First-principles data

H-saturated Si(100)-2×1 (two H per dimer, one on each Si), reaction Si-H* + Ta(OEt)5 → Si-Ta(OEt)4* + EtOH (ligand exchange on a hydrogen-ended surface), in-plane supercell area of 1.18 nm²
functional: HSE06-D3(BJ)//r2SCAN+rVV10
remark: not checked against measurements
overall barrier (largest rise from any state to a later one, desorption included): 1.02 eV

F-terminated α-Al2O3(0001) (10.2 F/nm²), ligand transfer F* + SiHCl(CH3)2 → Cl* + SiHF(CH3)2, which hands Cl to a top Al atom (originally bonded to 2 O and 2 F), surface area of 1.37 nm² per cell
functional: RPBE//r2SCAN+rVV10
remark: r2SCAN+rVV10 missed its lab check on barriers; a more strongly bound state lies off this path; the starting site has a lower form
overall barrier (largest rise from any state to a later one, desorption included): 0.64 eV